Crystal, System, Functional, Remark, Result
low-density a-InGaZnO4 (ρ = 5.24 g/cm³), "In atom (bonded to 5 O at 2.10 to 2.19 Å), quenched sample no. 5, free of defects", r2SCAN, "such values missed their lab check, which had only other elements; a learned potential made the glass", ¹¹⁵In quadrupolar coupling constant C_Q -148 MHz; quadrupolar asymmetry 0.89
the transition state for diffusion of C into the Si-terminated PtSi(011) surface, "axes b < a < c, 1.3 C atoms/nm², between its most stable site on the surface and that up to 2.37 Å deep", rev-vdW-DF2, the saddle leads to a state with a displaced host atom, lower of the two C vibrational frequencies perpendicular to the path (host atoms fixed) 514 cm⁻¹; larger of the two carbon normal-mode frequencies transverse to the reaction path with the host immobilized 747 cm⁻¹
regular Si-O bond near the interface of SiO2 on the polar faces of 4H-SiC, "0.1 Å into the amorphous SiO2 from interface 1, the Si face, (0001), of 4H-SiC against SiO2, total charge 0, reaction: Si-O + H2 → Si-H + H-O", r2SCAN, one path at one site in one model; the reactants have a lower arrangement; not checked against measurements, energy change from the isolated neutral site and gaseous H2 to the initial state 1.25 eV
amorphous SiO2 with 4.1 OH per 100 Å² of surface, "reaction O-[C4H12NSi]* + RuCp2 → O-Ru(C5H5)* + [C4H12NSi]C5H5 (RuCp2 = bis(cyclopentadienyl)ruthenium) at a full inhibitor layer of bis(dimethylamino)dimethylsilane (bound by SiMe2(NMe2)2 + H* → SiC4H12N* + C2H7N; 2.1 per nm²), A = 1.45 nm², P = 10 Pa", transition-state theory on HSE06-D3(BJ)//r2SCAN+rVV10, "not checked against measurements; a higher saddle may lie on the way; from a constrained structure, not a true saddle; one patch of a glass that a learned potential made; the slab has a lower form; with estimated vibrations", log10[k(250 °C)/s⁻¹] for the adsorbed precursor state reacting -31.8
"2×1-reconstructed Si(001), otherwise H-terminated", "reaction GeH3* → GeH* + H2(g) (elimination from an adsorbed fragment; the group's H leaves with one of its own H atoms) at the two atoms of one dimer (Si-GeH3 and Si-H), lateral cell area of 2.36 nm²", RPBE//r2SCAN+rVV10, not checked against measurements; the surface rearranged as it relaxed, "energy of reaction to the separated products 1.33 eV; reaction energy to the adsorbed products, before desorption 1.25 eV; energy needed to release the adsorbed product into the gas phase 0.08 eV"
gaseous SiH3(dmp), name: (3-dimethylaminopropyl)silane, binary-encounter-Bethe (BEB) theory on Hartree-Fock orbitals with an ωB97M-V threshold, not checked against measurements, σ_max (total electron-impact ionization) 19.7 Å²; energy of the electron-impact ionisation cross-section maximum 73 eV
gas-phase reaction [BeH2]2 → 2 BeH2, -, CCSD(T)//PBE0-D3(BJ), not checked against measurements, heat of dissociation at 298 K 131.6 kJ/mol
bare Ru(0001) slab, "HfCl4 adsorbed on a full inhibitor layer of butanoic acid (bound by nPrCOOH → C4H7O2* + ½ H2; 6.3 per nm²), less one molecule per cell,, slab cell with a surface area of 1.57 nm²", transition-state theory on optB88-vdW//r2SCAN+rVV10, not checked against measurements; with estimated vibrations, log10(k_des/s⁻¹) for molecular desorption at 150 °C 12.3
WH2 on W(110), -, RPBE//rev-vdW-DF2, the same calculation in rev-vdW-DF2 missed its lab check, ΔE_f vs. W(s) and H2(g) -0.04 eV
w-GaN:Lu with Lu at 16.7% of cation sites, "(0001) thin film, in-plane biaxial strain -1%, one Ga40Lu8N48 quasirandom supercell, homogeneous ferroelectric switching along the path through the planar h-BN-like configuration", r2SCAN, not checked against measurements, polarization switching barrier 496.8 meV per formula unit; total energy change on polarization reversal with the dopant configuration frozen 1.9 meV per formula unit; P_s = ΔP/2 along the c axis 127.1 μC/cm2
"vacancy-compensated Cr-doped Pca2₁ ZrO2, Cr on 6.25% of cation sites and vacancies on 1.56% of O sites", "unstressed, one Zr30Cr2O63 SQS, uniform polarization inversion, polar → tetragonal → reversed polar", HSE06 on r2SCAN+rVV10 geometries, -, calculated electronic band gap (at the transition state) 3.7 eV
an interstitial O2 molecule in amorphous In-Ga oxide (In:Ga = 1:2), "at a site beside a void where it rests at charge 0 as a triplet O2 molecule, with O bonded to no metal, and O bonded to no metal, Fermi level at the conduction band minimum, against O2 gas", DD-PBE0, "a learned potential made the glass; not checked against measurements, and a related check on crystals missed; without dispersion; one site in one model; includes a lasting rearrangement of the glass", formation energy of the defect in the -2 charge state -0.54 eV